First-principles data

1. InN(10-10) slab, d_slab = 12.4 Å: optB88-vdW (remark: doubtful: it includes the strain energy of another functional's geometry) surface energy σ 1.43 J m⁻²
2. tetragonal ordered In0.5Ga0.5N(110) slab [I-42d], d_slab = 6.8 Å: r²SCAN (remark: doubtful: it includes the strain energy of another functional's geometry) surface energy σ 1.67 J m⁻²
3. monoclinic Al7Co(010) slab [C2/m], d_slab = 5.7 Å: GGA-PBEsol surface energy σ 1.24 J m⁻²
4. orthorhombic Al3HfNi3Zr2(010) slab [Amm2], d_slab = 17.7 Å: SevenNet-l3i5 (machine-learned potential) surface energy σ 1.70 J m⁻²
5. tetragonal SiTa2(101) slab [I4/mcm], d_slab = 7.8 Å: GGA-PBEsol surface energy σ 2.85 J m⁻²
6. NTi(001) slab, d_slab = 6.4 Å: RPBE (remark: doubtful: it includes the strain energy of another functional's geometry) surface energy σ 1.11 J m⁻²
7. chalcopyrite CuGaSe2(110) slab [I-42d], d_slab = 7.9 Å: PET-OMAD-S (machine-learned potential) surface energy σ 0.39 J m⁻²
8. tetragonal CoSi3Th(100) slab [I4mm], d_slab = 12.4 Å: GGA-PBEsol surface energy σ 1.59 J m⁻²
9. rhombohedral GaInO4Zn(11-20) slab [R3m], d_slab = 6.6 Å: vdW-DF-cx surface energy σ 1.32 J m⁻²
10. CaHF [F-43m], (110) surface, 11.6 Å film: SevenNet-l3i5 (machine-learned potential) surface energy σ 0.48 J m⁻²
11. WC-type MoP(11-20) slab, d_slab = 9.6 Å: GGA-PBEsol surface energy σ 2.72 J m⁻²
12. MnP-type NiSi(100) slab [Pnma], d_slab = 10.4 Å: GGA-PBE surface energy σ 2.09 J m⁻²
13. wurtzite SeZn(11-20) slab, d_slab = 8.1 Å: PET-OMat-S+D3(BJ) (machine-learned potential) surface energy σ 0.49 J m⁻² [experimental value: SeZn (F-43m): surface energy = 0.6 J/m² ((110) face, fracture energy, fracture experiments)]
14. BaSi2 [P6/mmm], (11-20) surface, 10.2 Å film: PET-OMAD-S (machine-learned potential) surface energy σ 0.45 J m⁻²
15. CoNiGeSi [Pmm2], (110) surface, 8.9 Å film: GGA-PBEsol surface energy σ 1.25 J m⁻²
16. beta-NOTa(001) slab, d_slab = 10.2 Å: MACE-MPA-0 (machine-learned potential) surface energy σ 1.40 J m⁻²